In2SbAsSe3Te3, sheet
functional: DFT (LDA)
electron affinity: 5.24 eV

Ge₂SiP₃, 2D sheet
functional: HSE06@PBE
electron affinity: 3.66 eV

SnPt₂Te₆, 2D sheet
functional: DFT-PBEsol
electron affinity: 4.37 eV

MoSeTe, sheet, -1.5% uniaxial strain along a shortest lattice vector
functional: LAK
remark: doubtful
electron affinity: 3.26 eV

Hg₃Pb₂SiCl₁₈, 2D sheet
functional: HSE06@PBE
electron affinity: 5.95 eV

ordered GeTe₀.₅Se₀.₅, 2D sheet, +1% uniaxial strain along a shortest lattice vector
functional: HSE06@PBE
remark: doubtful
electron affinity: 3.40 eV

TiPtSe₂Te₂, 2D sheet, +2% uniaxial strain along a shortest lattice vector
functional: DFT-r2SCAN
remark: doubtful
electron affinity: 4.44 eV

WS2, sheet
functional: DFT-HSE06
electron affinity: 3.80 eV

ZrTiSnSe6, sheet, +2.4% biaxial strain in its plane
functional: DFT-PBEsol
electron affinity: 5.44 eV

MoSSe, sheet, -1.5% biaxial strain in its plane
functional: HSE06@PBE
electron affinity: 3.55 eV

GeAs₂STe₃, 2D sheet, on the lattice of GeSb2STe3
functional: DFT-PBE
remark: doubtful
electron affinity: 4.72 eV

Al2TeSe, sheet
functional: LAK
remark: doubtful
electron affinity: 3.38 eV